Calculated properties

Task: estimate the Boltzmann equation in PET-MAD, on a structure that the potential relaxed and DFT didn't result for BaSc2Te4 (space group P2/m) (temperature: 300).
Answer: average lattice thermal conductivity at 300 K from the Boltzmann transport equation with a machine-learned potential 2.16 W/mK, largest principal value of the lattice thermal conductivity tensor at 300 K (machine learning interatomic potential, phonon BTE) 2.76 W/mK, lattice thermal conductivity along the least conductive direction at 300 K (BTE, machine-learned potential) 1.40 W/mK, ratio of κ_L along the most conductive direction to that along the least conductive at 300 K (Boltzmann transport, ML interatomic potential) 1.96, Tr(κ_L)/3 of the isotope-pure crystal at 300 K from the phonon Boltzmann equation with an ML interatomic potential 2.18 W/mK and mean relative phonon linewidth at 300 K (BTE, machine-learning potential) 2.00 %